With r²SCAN+rVV10, we obtain for a polar o-phase (Pca21) Hf0.5Zr0.5O2 (011) film with 8 layers of metal ions and vacuum on both sides ([001] polar axis, alternating Hf/Zr cation planes, OH⁻ adsorption on the positive face and H⁺ adsorption on the negative face, 3 of each per 75 Å² (1×2) cell) (remark: not checked against measurements; it may have no barrier to the lower form; only metastable) an effective coordination number in cation layer 7, counted from the positively polarized surface of 6.6 and an effective coordination number in cation layer 8, counted from the positively polarized surface of 5.1.

Calculations on a free-standing (011) film of 8 cation layers cut from polar orthorhombic (Pca21) ZrO2 (polar axis c, with 1 × (O replaced by 2 F) on each face per 38 Å² cell, faces named by its polarization as cut) with r²SCAN+rVV10 (remark: not checked against measurements; the film left that phase as it relaxed, and what it became depends on the search) yield an effective coordination number in cation layer 7, counted from the positively polarized surface of 6.9 and an effective coordination number in cation layer 8, counted from the positively polarized surface of 5.6.

With r²SCAN+rVV10, we obtain for a free-standing rock-salt (Fm-3m) MgO(210) slab with 19 cation layers (unpassivated) (remark: not checked against measurements) an effective CN in cation plane 7, numbered from the surface inward and averaged over both faces of 6.0, an effective CN in cation plane 8, numbered from the surface inward and averaged over both faces of 6.0, an effective CN in cation plane 9, numbered from the surface inward and averaged over both faces of 6.0 and an effective CN in cation plane 10, numbered from the surface inward and averaged over both faces of 6.0.

Calculations on a free-standing (101) film of 8 cation layers cut from tetragonal (P42/nmc) HfO2 (indexed on a 3.6 × 3.6 × 5.2 Å cell, with 4 × (O replaced by 2 F) on each face per 45 Å² cell) with r²SCAN+rVV10 (remark: not checked against measurements; it may have no barrier to the lower form; only metastable) yield an effective coordination number (ECoN) of cation layer 7 from the higher-vacuum-level surface of 6.0 and an effective coordination number (ECoN) of cation layer 8 from the higher-vacuum-level surface of 6.9.

With r²SCAN+rVV10, we obtain for a (0001) slab in vacuum with 10 cation layers cleaved from bulk wurtzite GaN (space group P6_3mc) (2×2 in-plane cell, positive termination decorated with F⁻ and negative termination with H⁺, 3 of each per 35 Å²) (remark: not checked against measurements) an effective coordination number in cation layer 7, counted from the positively polarized surface of 4.0, an effective coordination number in cation layer 8, counted from the positively polarized surface of 4.0, an effective coordination number in cation layer 9, counted from the positively polarized surface of 4.0 and an effective coordination number in cation layer 10, counted from the positively polarized surface of 4.0.

Calculations on a substrate-free (010) film of beta-Ga2O3 (C2/m) made up of 7 cationic layers (indexed with a = 12.2 Å, b = 3.0 Å, c = 5.8 Å, no adsorbates) with r²SCAN+rVV10 (remark: not checked against measurements; it may have no barrier to the lower form; only metastable) yield an effective coordination number (ECoN) of cation layer 7 from the higher-vacuum-level surface of 3.4.